Calculated properties

crystal	system	theory	remark	result
SnMe(NMe2)3 adsorbed on α-cristobalite SiO2(101) with 4.9 single silanols per nm²	adsorbed as the whole molecule, 0.61 per square nanometre	HSE06-D3//r²SCAN+rVV10	the same calculation in r2SCAN+rVV10 missed its lab check	adsorption energy (negative if bound) -1.42 eV
V_O in a-InGaZnO4 (cooling rate 3 K/ps)	-	HSE06 (relaxed in HSE06)	a learned potential made the glass; not checked against measurements; the RPA puts such levels lower in energy; leaves out sites that trap nothing; some of its traps are shallow in r2SCAN, and may ionise in a larger cell	standard deviation over sites of the transition level (+2/0) 0.44 eV; standard deviation over sites of the transition level (+2/0, after any downhill hop at each charge) 0.33 eV; standard deviation over sites of the transition level (+2/0, with both charges kept at one site) 0.39 eV